Calculated properties

* trigonal Sc₂NF₂ (P-3m1): r²SCAN+rVV10 net magnetization 0.00 μ_B/atom
* orthorhombic ordered K₀.₆Na₀.₄I (Immm): r²SCAN+rVV10 net magnetization 0.00 μ_B/atom
* orthorhombic indium selenoiodide (Pnnm): HSE06+D3 net magnetization 0.00 μ_B/atom
* tetragonal CsAlTe₂ (I-42d): DFT-HSE06 net magnetization 0.00 μ_B/atom
* triclinic CuP₄S₃I (P-1): r²SCAN+rVV10 net magnetization 0.00 μ_B/atom
* orthorhombic lead sulfide (Cmcm): DFT-r2SCAN net magnetization 0.00 μ_B/atom
* hexagonal CsCu₃S₃ (P-62m): DFT-PBE net magnetization 0.00 μ_B/atom
* Na2Ti2OTe2 (I4/mmm): r²SCAN+rVV10 net magnetization 0.00 μ_B/atom
* cubic sodium hexafluoroaluminate (Fm-3m): r²SCAN+rVV10 net magnetization 0.00 μ_B/atom
* Cu3NbS4 (I-42m): DFT-r2SCAN net magnetization 0.00 μ_B/atom
* monoclinic LiInSi₂As₄ (Pc): r²SCAN+rVV10 net magnetization 0.00 μ_B/atom
* rhombohedral Li₄CdP₂ (R-3m): r²SCAN+rVV10 net magnetization 0.00 μ_B/atom